DFT results

Compound & System & Theory & Remark & IR band strength gained per cell, quoted for a single line with the same peak height [km/mol] \\
\hline
2×1-reconstructed (100) face of silicon with one hydrogen atom chemisorbed on every dimer atom & gain peak (mostly the umbrella of CH3 bonded to C) in the infrared difference spectrum (after less before, reacting groups only, field normal to the surface, 20 cm-1 line width) of the step Si-H* + Si(nPr)(OMe)3 → Si-Si(nPr)(OMe)2* + MeOH, supercell cross-section 1.2 nm² & r2SCAN+rVV10 & not checked against measurements; this method's intensities are noisy on Si and Ge, and weak ones by twofold or more; the product may have lower forms & 1.5 \\